{"compound": "low quartz (silicon(IV) oxide)", "system": "P_Si-N_O associate, charge -1, spin 1/2, about C1 symmetry, nucleus: O with 1 Si at 1.61 Å and 1 P at 1.65 Å, 1.65 Å from the atom with the most spin", "method": "DD-PBE0 on HSE06 geometries", "remark": "this charge is never the stable one", "isotropic ¹⁷O hyperfine coupling a [MHz]": -42.4, "axial ¹⁷O hyperfine coupling b (A∥ = a + 2b) [MHz]": -2.07, "quadrupole coupling eQVzz/h of ¹⁷O [MHz]": -7.57, "net spin on the atom (in its Voronoi cell) [electrons]": 0.016}
{"compound": "baddeleyite-type hafnium(IV) oxide", "system": "V_O, charge +1, spin 1/2, on the O site with 3 Hf at a mean 2.08 Å, about C1 symmetry, nucleus: O with 4 Hf at 2.11 to 2.29 Å, 6.03 Å from the atom with the most spin", "method": "PBEsol on HSE06 geometries", "isotropic ¹⁷O hyperfine coupling a [MHz]": -15.3, "axial ¹⁷O hyperfine coupling b (A∥ = a + 2b) [MHz]": -1.55, "quadrupole coupling eQVzz/h of ¹⁷O [MHz]": -1.00, "net spin on the atom (in its Voronoi cell) [electrons]": 0.012}